Computed values

ZnYMgCa (P4mm, #99)
functional: PBEsol
compression modulus: 39 GPa